Compound	Symmetry	Theory	Result
YPSe4	P-1	r2SCAN+rVV10	hole density of states mass 2.9 m_e; effective density of valence states at 300 K 1.2e+20 per cm³; distance to the next valence band 0.08 eV
C6H7BrN2O3Pb	P21/c	r2SCAN+rVV10	hole density of states mass 1.6 m_e; effective density of valence states at 300 K 5.1e+19 per cm³; distance to the next valence band 0.00 eV
GdPSe2S2	P-1	r2SCAN+rVV10	hole density of states mass 3.2 m_e; effective density of valence states at 300 K 1.4e+20 per cm³; distance to the next valence band of its spin 0.48 eV
USbSe4	C2/m	r2SCAN+rVV10	hole density of states mass 1.0 m_e; effective density of valence states at 300 K 2.6e+19 per cm³; distance to the next valence band of its spin 0.05 eV
RhI2Cl	C2/m	r2SCAN+rVV10	hole density of states mass 3.1 m_e; effective density of valence states at 300 K 1.4e+20 per cm³; distance to the next valence band 0.28 eV
InSbI4	C2/m	r2SCAN+rVV10	hole density of states mass 1.4 m_e; effective density of valence states at 300 K 4.3e+19 per cm³; distance to the next valence band 0.79 eV
ScOCl	Pmmn	r2SCAN+rVV10	hole density of states mass 3.6 m_e; effective density of valence states at 300 K 1.7e+20 per cm³; distance to the next valence band 0.00 eV
MnTc2O8	C2/m	r2SCAN+rVV10	hole density of states mass 13 m_e; effective density of valence states at 300 K 1.1e+21 per cm³; distance to the next valence band of its spin 0.00 eV
VF4	Pmna	r2SCAN+U+rVV10	hole density of states mass 18 m_e; effective density of valence states at 300 K 1.9e+21 per cm³; distance to the next valence band of its spin 2.17 eV
Pr4O3Br4	Pmm2	r²SCAN	hole density of states mass 5.6 m_e; effective density of valence states at 300 K 3.3e+20 per cm³
LaHP2O7·3H2O	Aea2	r2SCAN+rVV10	hole density of states mass 4.1 m_e; effective density of valence states at 300 K 2e+20 per cm³; distance to the next valence band 0.03 eV
UTiCl6	C2/m	r2SCAN+U+rVV10	hole density of states mass 4.9 m_e; effective density of valence states at 300 K 2.7e+20 per cm³; distance to the next valence band of its spin 0.00 eV